r2SCAN meta-GGA predicts that orthorhombic tricopper germanide (001) has a surface energy per unit area of 1.04 J m⁻².

r2SCAN+rVV10 predicts that SrY$_3$Te$_3$I$_2$ in P3m1 has a reflectance difference between polarizations at 555 nm of 2 points.